InVC2 (space group P3m1) / DFT (PBE) / length of lattice vector a 3.510 angstrom / c-axis lattice parameter 10.53 angstrom
tetragonal ZrSiS (space group No. 129), with -2.4% equibiaxial strain applied parallel to (001) / DFT (PBEsol) / length of lattice vector a 3.438 angstrom / c-axis lattice parameter 8.164 angstrom; vs observed: unstrained ZrSiS (tetragonal, P4/nmm): a = 3.55 Å
W2MoS3Se3 (space group Cm), sheet, 1 layer / r2SCAN+D3(BJ) (remark: doubtful) / VBM depth below vacuum 5.53 eV
trigonal InAlN2 (space group No. 156), N-site C (site 5 of 6), x_C = 16.7% / HSE06 hybrid DFT / calculated HOMO-LUMO gap 0.000 eV
(1 1 1) Cu3Au-type PtNi3 surface, film thickness 4.2 Å / DFT-LDA / mean density of states in a window of roughly ±0.2 eV centred on EF 1.837 states/eV per atom / spin polarization near the Fermi level -77.33 % / maximum spin magnetic moment on a single atom 0.738 μ_B
orthorhombic Co2Pd (space group No. 71), Co-site Ni, x_Ni = 10% / DFT-LDA / mean density of states in a window of roughly ±0.4 eV centred on EF 1.121 states/eV per atom / spin polarization near the Fermi level -60.30 % / M_tot per cell 17.48 μ_B / maximum spin magnetic moment on a single atom 1.702 μ_B
tetragonal NaScPd2 (space group No. 123) / PET-OMAD-S (machine-learned potential) / K0 49 GPa
rhombohedral BiFeO3 (space group No. 161) / r2SCAN+rVV10 / calculated width of the largest electronic gap close to EF 1.887 eV / calculated HOMO-LUMO gap 1.887 eV
orthorhombic CdAlInO4 (space group No. 74) / DFT (PBEsol) (remark: doubtful: it includes the strain energy of another functional's geometry) / ΔHf -1.96 eV per atom
MgO / DFT (PBEsol) (remark: doubtful: it includes the strain energy of another functional's geometry) / ΔHf -2.77 eV per atom; vs observed: formation enthalpy = -601.7 kJ/mol (298.15 K, coarse-grained)
(0 1 0) orthorhombic Cd3SSeTe surface (space group No. 44), film thickness 11.1 Å / DFT (PBE) / specific surface energy 0.24 J/m²
monoclinic HgZn3S4 (space group No. 6), neutral vacancy on the Zn sublattice (site 3 of 3), 32-atom supercell, +2% in-plane biaxial strain, (010)-oriented (hexagonal parent {11-20}) / optB88-vdW / calculated width of the largest electronic gap close to EF 1.137 eV / calculated HOMO-LUMO gap 0.000 eV
rutile HfO2 / WC (remark: doubtful: it includes the strain energy of another functional's geometry) / ΔHf -3.59 eV per atom; vs observed: HfO2 (monoclinic, P21/c): formation enthalpy = -1113 kJ/mol (298 K)
(0 0 1) monoclinic BaHgPb surface (space group No. 12), film thickness 18.3 Å / DFT (PBEsol) / mean density of states in a window of roughly ±0.2 eV centred on EF 0.403 states/eV per atom
HfZr4 (space group P-6m2) / LAK / mean density of states in a window of roughly ±0.4 eV centred on EF 0.845 states/eV per atom
hexagonal TaMoS4 (space group No. 187), S-site Cl (next to 3 Mo), 1 in every 16 substituted / PBE+D3(BJ) / substitution energy 0.70 eV
(1 1 0) Heusler Co2MnSi surface (space group No. 225), film thickness 5.9 Å / r2SCAN meta-GGA (remark: doubtful: it includes the strain energy of another functional's geometry) / specific surface energy 2.51 J/m²
(0 0 1) monoclinic CoAl6 surface (space group No. 12), film thickness 6.3 Å / DFT (PBE) / calculated E_gap 0.00 eV
(1 0 0) tetragonal BaSrTiHfO6 surface (space group No. 82), film thickness 8.5 Å / MACE-MPA-0 (machine-learned potential) / specific surface energy 1.06 J/m²
trigonal Cu2TeSe (space group No. 156), Se-site Cl (site 3 of 3), x_Cl = 11.1% / DFT-LDA / length of lattice vector a 3.937 angstrom / c-axis lattice parameter 18.15 angstrom / average distance from the impurity site to the 4 nearest atoms 2.529 angstrom / ΔV_atom/V_atom 0.464 %
(11-20) rhombohedral TaNbC2 surface (space group No. 166), film thickness 7.9 Å / r2SCAN meta-GGA / specific surface energy 3.41 J/m²
monoclinic Bi4SSe5 (space group No. 12) / PET-OMat-S+D3(BJ) (machine-learned potential) / K0 36 GPa
(1 0 1) tetragonal SrFe2As2 surface (space group No. 139), film thickness 11.1 Å / DFT (PBEsol) / mean density of states in a window of roughly ±0.2 eV centred on EF 0.651 states/eV per atom / spin polarization near the Fermi level -32.02 % / maximum spin magnetic moment on a single atom 1.935 μ_B
(11-20) trigonal Ca2NH surface (space group No. 164), film thickness 3.5 Å / DFT (PBE) / calculated direct gap Eg,dir 0.276 eV